| Crystal | Space group | Method | ω_max(Γ) of the simulation cell [cm^-1] | ΔE_mix vs. C2/m CsRb₄F₅ and C2/m CsK₄F₅ [meV/atom] |
|---|---|---|---|---|
| monoclinic cesium potassium rubidium fluoride CsK₂Rb₂F₅ | C2/m, #12 | DFT-r2SCAN | 248.2 | 2.918 |